First-principles data

G0W0+BSE predicts that InAlO3 (R3c) has a refractive index at 589 nm including excitonic effects of 1.970.

HSE06+BSE gives Mg3Al2SiO8 (Cm) ((010) biaxial strain, ε∥ = +1%, ε⊥ = 0) a refractive index at 589 nm including excitonic effects of 1.793.

G0W0+BSE gives Ca2ZnO3 (P-3m1) a refractive index at 589 nm including excitonic effects of 2.034.

HSE06+BSE gives BaPbIn4O8 (Pm) a refractive index at 589 nm including excitonic effects of 2.253.

HSE06+BSE predicts that Xe (Im-3m) (under 4.5 GPa) has a refractive index at 589 nm including excitonic effects of 1.907. In the lab, Xe (solid, Fm-3m) at ambient pressure shows a refractive index of 1.49 (at 488 nm, 60 K).